Computed values

## a-Si0.8Sr0.2O1.31N0.33 on GaN
r2SCAN with hybrid band edges results
remark: a learned potential made the glass
hole barrier: 0.864 eV

## a-Al2O3/crystalline NbTaN2 interface, with 2 O/nm² at the interface
DFT (r2SCAN) results
remark: a learned potential made the glass; this method failed its lab check
effective work function: 4.397 eV